Computed values

According to r²SCAN on HSE06 geometries, germanium-site chromium (CrGe) in rutile GeO$_{2}$ (charge 0, spin 1, about D2h symmetry, nucleus: Ge with 6 O at 1.86 to 1.91 Å, 2.87 Å from the atom with the most spin, mean of 2 alike) (remark: the sign means little, as η is near 1) has a quadrupole coupling eQVzz/h of ⁷³Ge of 16.1 MHz.
At the LAK on r²SCAN geometries level, a Ga atom (bonded to 4 O; 3.73 Å from the defect) at an O vacancy holding one H (charge +1; as H on metal; the missing O was bonded to 1 Ga and 3 Zn; nearest metals Zn at 1.8 Å, Zn at 1.9 Å, Zn at 2.8 Å, Ga at 3.0 Å and Zn at 3.2 Å) in Ga-Zn-O in the amorphous phase (Ga:Zn at. ratio 1:2) (remark: such values missed their lab check; a learned potential made the glass; includes a lasting rearrangement of the glass) shows a quadrupole coupling C_Q of ⁷¹Ga of -11.8 MHz.
According to HSE06 on r²SCAN geometries, an O atom (neighbours In at 2.05 Å (which has 4 O), In at 2.06 Å (5 O), In at 2.15 Å (6 O); 3.3 Å from the defect) at an O vacancy (charge +2; the missing O was bonded to 4 In; nearest metals In at 2.3 Å, In at 2.5 Å, In at 2.7 Å, In at 2.8 Å and Zn at 3.1 Å) in In-Zn-O in the amorphous phase (In:Zn at. ratio 1:1) (remark: such values missed their lab check; a learned potential made the glass; includes a lasting rearrangement of the glass) has a quadrupole coupling C_Q of ¹⁷O of 7.28 MHz and a field-gradient asymmetry η of 0.23.
At the rev-vdW-DF2 level, an ordered monolayer of the thiol C6HF5S (R-SH → RS* + ½ H2, R = pentafluorophenyl) on unfunctionalized TiN(100) (2.8 molecules/nm², 1 per cell) (remark: this kind of calculation missed its lab check; such changes were mostly too negative) shows a change in work function on coating of 1.86 eV.
At the r2SCAN meta-GGA level, the barium-tantalum pair (BaHf–TaHf) in m-HfO$_{2}$ (spin state with total moment 0 μB for defect charge +1 and 1 μB for defect charge 0) (remark: one charge is never the lowest (negative U); this method missed its lab check) shows a transition level above valence band (+1/0) of 0.51 eV and a transition level below conduction band (+1/0) of 4.07 eV.
At the r2SCAN meta-GGA level, the silicon-nitrogen pair (Si$_{\mathrm{Al}}$–N$_{\mathrm{i}}$) in wurtzite AlN (P6$_{3}$mc, #186) (charge 0, Cs symmetry, local vibrational mode: the highest of 2, an asymmetric N-N-Si stretch) shows a harmonic wavenumber of 1208 cm-1, a harmonic wavenumber (¹⁵N in place of ¹⁴N at the defect's N) of 1181 cm-1, a harmonic wavenumber (³⁰Si in place of ²⁸Si at the defect's Si) of 1204 cm-1 and a harmonic wavenumber (¹⁵N in place of ¹⁴N at an N 1.48 Å from the defect's N) of 1200 cm-1.
According to HSE06+D3(BJ), a V_S–2H complex near the a-HfO$_{2}$/monolayer MoS$_{2}$ interface (1.5 Å inside the MoS$_{2}$ monolayer, measured from interface 1) (remark: one site in one model) has a net spin moment (charge state -2) of 0.00 μB.
At the DD-r²SCAN level, oxygen-site chlorine (ClO) in monoclinic ZrO$_{2}$ (P2$_{1}$/c, #14) (O sublattice position coordinated by 3 Zr atoms, mean separation 2.09 Å, total spin magnetization 1 μB (charge state +2), 0 μB (charge state +1)) (remark: one charge is never the lowest (negative U); the host also self-traps holes; such values missed their lab check) shows a vertical photoionization energy (hole release from charge +2) of 2.23 eV.
According to r²SCAN on HSE06 geometries, the fluorine-hafnium pair (FO–HfSi) in α-quartz SiO$_{2}$ (charge 0, spin 1/2, about C1 symmetry, nucleus: O with 1 Si at 1.60 Å and 1 Hf at 1.91 Å, 4.58 Å from the atom with the most spin) (remark: this charge is never the stable one) has a quadrupole coupling eQVzz/h of ¹⁷O of -2.72 MHz and a net spin on the atom (in its Voronoi cell) of 0.020 electrons.
At the r²SCAN+rVV10//rev-vdW-DF2 level, the reaction NH3* + F* → NH2* + HF* on Ru(0001) precovered with 13.8 O per nm² (surface cell area 1.02 nm²) (remark: the same calculation in rev-vdW-DF2 missed its lab check on clean surfaces' barriers; the layer rearranges into a higher form than its reference, and a lower one may exist) shows an activation barrier from the separately adsorbed reactants of 0.62 eV, a reverse activation barrier from the separately adsorbed products of 0.77 eV and an energy of the transition state less that on the clean surface, both relative to the gas of 1.70 eV.
At the r²SCAN+rVV10 level, the reaction AsH2C(CH3)3(g) → AsHC(CH3)3* + H* (dissociative adsorption; AsHC(CH3)3 goes to the Ga atom and H to the As atom) at two bonded surface atoms (bare Ga and bare As) on clean cation-polar (A) GaAs(111)-2×2 surface (1.66 nm² surface cell) (remark: this method missed its lab check on barriers) shows an activation barrier (from the adsorbed state) of 1.14 eV, a transition-state energy (relative to the separated reactants) of 0.38 eV, a reverse barrier of 1.00 eV and an overall barrier (largest rise from any state to a later one) of 1.14 eV.
According to r2SCAN meta-GGA, dissolved Co in Pd2Si (P-62m) (rich limits set by the pure elements or spontaneous vacancies, ignoring other compounds) (remark: this method missed its lab check; this route is in doubt) has an equilibrium activation energy of diffusion by Pd vacancies, from its most stable site (Pd-rich) of 3.56 eV and an equilibrium activation energy of diffusion by Pd vacancies, from its most stable site (Si-rich) of 1.51 eV.